formula & space group & case & theory & shortest P–O separation, defect charge +5 [Å] & displacement of P from the lattice site in charge state +5 [Å] & shortest P–O separation, defect charge +3 [Å] & displacement of P from the lattice site in charge state +3 [Å] & shortest P–Nb separation, defect charge -1 [Å] & displacement of P from the lattice site in charge state -1 [Å] \\
\hline
ferroelectric lithium niobate & R3c & O-site P & r2SCAN & 1.51 & 1.42 & 1.61 & 1.40 & 2.22 & 0.35 \\